Simulation summary

At the PBEsol on r2SCAN geometries level, Zn on Zr's site in amorphous ZrB2 (mean over sites) (remark: not checked against measurements; a learned potential made the glass; some hops differ from the host atom's; only 1 site gave a value; sites were chosen for an easy hop of the host's atom) shows a Q − Q_self for the vacancy hop, with Zr as the self-diffusing atom (barrier difference less binding) of -0.20 eV.